First-principles data

compound	symmetry	theory	result
RaAu₂ intermetallic	I4₁/amd, No. 141	linear response in PBEsol	electron-phonon coupling parameter λel-ph 0.31
LaPt intermetallic	Fm-3m, No. 225	r²SCAN+rVV10	ΔE vs. competing phases 47 meV/atom; E_coh per atom 6.37 eV per atom; density of states at the Fermi level 0.51 per eV per atom